With r2SCAN+rVV10, we obtain for LiMgCd3Zn3InS9 [Pm] a D_calc of 4.02 g cm⁻³, a ΔE vs. competing phases of 63 meV per atom and a cohesion energy of 3.34 eV/atom.